hexagonal B4 Rh3 Sc1 [P6_3/m], neutral scandium-site vacancy, supercell size: 32 atoms / DFT (r2SCAN) / average nearest-neighbor outward relaxation at the defect site: -0.042 Å / largest displacement of a host atom: 0.170 Å
ScZr3Zn8 [P3m1], neutral Sc-on-Zr antisite (next to 12 Zn and 4 Zr), 36-atom cell / DFT (r2SCAN) / average nearest-neighbor outward relaxation at the defect site: 0.006 Å / largest displacement of a host atom: 0.027 Å
ilmenite cadmium metastannate, neutral cadmium-site vacancy, supercell size: 40 atoms / DFT (r2SCAN) / average nearest-neighbor outward relaxation at the defect site: 0.091 Å / largest displacement of a host atom: 0.153 Å
trigonal Al8 Cu2 Mo1 W1 [P312], neutral molybdenum-on-copper antisite defect (next to 9 Al and 3 W), supercell size: 36 atoms / DFT (r2SCAN) / average nearest-neighbor outward relaxation at the defect site: 0.019 Å / largest displacement of a host atom: 0.136 Å
triclinic Al1 P1 S1 Se3 [P1], neutral sulfur-site vacancy, supercell size: 36 atoms / hybrid DFT (HSE06) / average nearest-neighbor outward relaxation at the defect site: -0.324 Å / largest displacement of a host atom: 0.550 Å
orthorhombic Al2 Ga1 In1 N4 [Amm2], neutral indium-site vacancy, supercell size: 32 atoms / DFT (r2SCAN) / average nearest-neighbor outward relaxation at the defect site: 0.043 Å / largest displacement of a host atom: 0.111 Å
monoclinic Cs1 F4 H4 Mn1 O2 [C2/c], neutral hydrogen-site vacancy (site 2 of 2), supercell size: 24 atoms / DFT (PBEsol) / average nearest-neighbor outward relaxation at the defect site: 0.232 Å / largest displacement of a host atom: 0.431 Å
cubic Eu1 Hg1 [Pm-3m], neutral europium-site vacancy, supercell size: 32 atoms / DFT (PBEsol) / average nearest-neighbor outward relaxation at the defect site: 0.031 Å / largest displacement of a host atom: 0.088 Å
tetragonal Fe1 In2 O4 [I4_1/amd], neutral iron-on-indium antisite defect, supercell size: 28 atoms / DFT (r2SCAN) / average nearest-neighbor outward relaxation at the defect site: -0.035 Å / largest displacement of a host atom: 0.085 Å
rhombohedral Cu1 Nb4 Ru1 W2 [R-3m], neutral tungsten-site vacancy, supercell size: 32 atoms / DFT (r2SCAN) / average nearest-neighbor outward relaxation at the defect site: -0.088 Å / largest displacement of a host atom: 0.104 Å
trigonal ordered Hf0.625Zr0.375C [P3m1], neutral carbon-site vacancy (site 8 of 8), supercell size: 48 atoms / DFT (r2SCAN) / average nearest-neighbor outward relaxation at the defect site: 0.009 Å / largest displacement of a host atom: 0.134 Å
monoclinic FeOBr (iron oxybromide) [P2/c], neutral iron-site vacancy, supercell size: 24 atoms / rVV10 / average nearest-neighbor outward relaxation at the defect site: 0.200 Å / largest displacement of a host atom: 0.373 Å